Within PBEsol, YAlN2 (#156) (at 6 GPa) is found to have a dilatation ΔV/V of -3.950 %.

hcp Os (at 3 GPa) was studied in PBEsol, where its dilatation ΔV/V equals -0.679 %.

Within PBEsol, rutile-type ZnF2 (at 8 GPa) is found to have a dilatation ΔV/V of -5.963 %.

wurtzite AlN (at 6 GPa) was studied in PBEsol, where its dilatation ΔV/V equals -2.780 %.

hexagonal VB2 (at 10 GPa) was studied in PBEsol, where its dilatation ΔV/V equals -3.128 %.

Within PBEsol, alpha-Zr2N2S (at 8 GPa) is found to have a dilatation ΔV/V of -4.223 %.

anatase TiO2 (at 4.5 GPa) was studied in PBEsol, where its dilatation ΔV/V equals -2.417 %.

alpha-Mg3Sb2 (at 2 GPa) was studied in PBEsol, where its dilatation ΔV/V equals -3.971 %.